Simulation summary

crystal  space group  functional  formation energy [eV/atom]
SrSn5Te6  C2/m  PET-OMat-S (machine-learned potential)  -0.52
tetragonal Al4InP5  I-4m2  r2SCAN  -0.66